First-principles data

crystal	symmetry	system	method	energy to create one oxygen vacancy on a crystal facet [eV]
double perovskite Ca2CoTeO6	-	-	r²SCAN+U	3.13
TiV3O9	P21/c	element: O, face: (1 1 0)	r²SCAN+U	2.73
trigonal Mn4Ta2O9	P-3c1	-	r²SCAN+U	5.62
Mg2MnWO6	R3	-	r²SCAN+U	4.69
orthorhombic CaTiO3	-	element: O, face: (0 0 1)	r²SCAN+U	5.81
orthorhombic YMnO3	-	-	r²SCAN+U	3.79
tetragonal SrWO4	-	-	r2SCAN meta-GGA	5.35
tetragonal VBO4	I-4	element: O	r²SCAN+U	3.37
pyroxene SrCoGe2O6	-	-	r²SCAN+U	2.75
Gd2Mo4O15	P-1	-	r²SCAN+U	3.78
CaMnO3	Pnma	element: O, face: (1 0 0)	r2SCAN meta-GGA	2.12
monoclinic MgNb3O8	Cm	-	r2SCAN meta-GGA	4.98
olivine MgMnSiO4	-	-	r²SCAN+U	5.52
tetragonal MgNiMnO4	P4122	element: O	r²SCAN+U	2.93
orthorhombic Ca2GeO4	Pnma	-	r2SCAN meta-GGA	4.00
monoclinic Mn2Sn3O8	C2/m	element: O, face: (0 1 0)	r²SCAN+U	1.43
monoclinic CaLaCrVO6	Pc	-	r2SCAN meta-GGA	3.82
monoclinic Mn2O(BO3)	P21/c	-	r²SCAN+U	2.89
orthorhombic Ba3FeSbO7	Cmcm	element: O, face: (1 0 0)	r²SCAN+U	1.76
monoclinic Mn13Al4Ge2Sb2O28	C2/m	-	r²SCAN+U	4.24
SrVO3	P4/mbm	element: O, face: (1 0 0)	r²SCAN+U	2.30
orthorhombic NaMnO2	-	-	r²SCAN+U	4.22
orthorhombic Ra3SnO4	Pmn21	-	r2SCAN meta-GGA	4.09
rhombohedral Ti8O13	R-3	element: O	r²SCAN+U	4.71